Calculated properties

Formula	Space group	Case	Theory	Remark	Result	measured
Re2GaC	R3m	-	r²SCAN	-	lowest Γ-point phonon frequency excluding acoustic modes (imaginary reported as negative) -55.68 cm-1	-
HfCu2Al	Fm-3m	on the lattice of TiCu2Al	PET-OMat-S (machine-learned potential)	-	lowest Γ-point phonon frequency excluding acoustic modes (imaginary reported as negative) 163.1 cm-1	-
Ga3BP4	P-4m2, No. 115	+2.25% biaxial strain in the (001) plane, other dimensions held	PBEsol	-	lowest Γ-point phonon frequency excluding acoustic modes (imaginary reported as negative) 90.14 cm-1	-
Ni2AuSn2	P3m1, No. 156	at 6 GPa	MACE-MPA-0 (machine-learned potential)	-	lowest Γ-point phonon frequency excluding acoustic modes (imaginary reported as negative) 81.31 cm-1	-
ZrSiO4	I41/amd	+3% biaxial strain in the (110) plane	r²SCAN+D3(BJ)	-	lowest Γ-point phonon frequency excluding acoustic modes (imaginary reported as negative) 150.0 cm-1; average electronic part of the relative permittivity 3.929; long-wavelength index of refraction (isotropic average) 1.982	unstrained ZrSiO4 (zircon, I41/amd): electronic permittivity 3.84 (above 10^12 Hz), refractive index 1.923 (white light)
TiTaWMo	Pmmm, No. 47	-	r²SCAN	-	lowest Γ-point phonon frequency excluding acoustic modes (imaginary reported as negative) 124.4 cm-1; electron-phonon mass enhancement parameter λ 0.884; 300 K electron mean free path 3.653 nm	-
RbCd4P2As	P4/mmm, No. 123	-	PBEsol	-	lowest Γ-point phonon frequency excluding acoustic modes (imaginary reported as negative) 37.54 cm-1	-
ScTiCu2	Pmma, No. 51	-	SevenNet-l3i5 (machine-learned potential)	doubtful	lowest Γ-point phonon frequency excluding acoustic modes (imaginary reported as negative) 130.4 cm-1	-
Ti4RhPd	P4/mmm	-3% biaxial strain in the (001) plane, other dimensions held	HSE06	-	lowest Γ-point phonon frequency excluding acoustic modes (imaginary reported as negative) 107.5 cm-1	-
Ta4AlW5	P4/mmm	+1% biaxial strain in the (001) plane, other dimensions held	PBEsol	-	lowest Γ-point phonon frequency excluding acoustic modes (imaginary reported as negative) 46.55 cm-1	-
rock-salt hafnium monocarbide	Fm-3m, No. 225	+1.5% uniaxial strain along [110]	HSE06	-	lowest Γ-point phonon frequency excluding acoustic modes (imaginary reported as negative) 397.5 cm-1	-
Si3Ge7	R3m, No. 160	+2% biaxial strain in the (0001) plane	r²SCAN	-	lowest Γ-point phonon frequency excluding acoustic modes (imaginary reported as negative) 52.12 cm-1	-
strontium peroxide	Cmcm, No. 63	+2.25% uniaxial strain along [001]	r²SCAN+D3(BJ)	-	lowest Γ-point phonon frequency excluding acoustic modes (imaginary reported as negative) 82.74 cm-1; average electronic part of the relative permittivity 2.683; long-wavelength index of refraction (isotropic average) 1.638	-
Mg4CdO5	C2/m, No. 12	-	PET-MAD-S 1.6 (machine-learned potential)	-	lowest Γ-point phonon frequency excluding acoustic modes (imaginary reported as negative) 139.5 cm-1; lattice thermal conductivity (κxx + κyy + κzz)/3 at 300 K 7.344 W/(m·K); κl,avg (300 K, no isotope scattering) 7.530 W/(m·K)	-
TaIrPtNi	I-4m2, No. 119	-	PBEsol	-	lowest Γ-point phonon frequency excluding acoustic modes (imaginary reported as negative) 119.6 cm-1; e-ph resistivity at 300 K (I ∥ ab) 19.46 μΩ cm; c-axis electron-phonon resistivity at 300 K 11.11 μΩ cm; electron-phonon mass enhancement parameter λ 0.277; 300 K electron mean free path 8.025 nm	-
Pb4GeSn3	Cm, No. 8	-	LDA	-	lowest Γ-point phonon frequency excluding acoustic modes (imaginary reported as negative) 21.34 cm-1	-